r²SCAN+rVV10 predicts that Pm-3m ZrRu(110) grown on R-3m LaCuO2(01-12) has a shortest interatomic distance across the interface of 2.04 Å and an interface dipole barrier of 1.72 eV.
DFT-r2SCAN predicts that YIn3 on ZnO(0001) has an interfacial energy of -2.44 J m-2.
a dielectric-dependent hybrid with spin–orbit coupling gives the interface of LaSc0.5Al0.5O3 with Ca0.5Sr0.5HfO3, (001) orientation, at the in-plane lattice constant of Ca0.5Sr0.5HfO3 a valence-band offset (LaSc0.5Al0.5O3 minus Ca0.5Sr0.5HfO3) of 0.436 eV, a theoretical band gap of LaSc0.5Al0.5O3 of 6.202 eV and a theoretical band gap of Ca0.5Sr0.5HfO3 of 6.492 eV.
r²SCAN+rVV10 gives Pnma ZrPtGe(001) grown on Pmn21 Cu3PSe4(010) a shortest interatomic distance across the interface of 2.47 Å and an interface dipole barrier of -0.10 eV.